DFT results

MS-B86bl predicts that ZrPt2SSe5 (P3m1) (+0.75% uniaxial strain along [0001]) has a density of states within about 0.2 eV of the Fermi level of 0.107 states/eV per atom.

HSE06 gives Pt3Pb (Pm-3m) (on the lattice of Pt3Al) a density of states within about 0.2 eV of the Fermi level of 0.188 states/eV per atom and a mean Fermi velocity of 4.469 10⁵ m/s.